With r²SCAN, we obtain for CoNi (space group R-3m) a density of 9.22 g/cm³, an energy above competing phases of 40 meV/atom, a cohesive energy of 4.67 eV/atom and a states at Fermi level of 1.00 per eV per atom.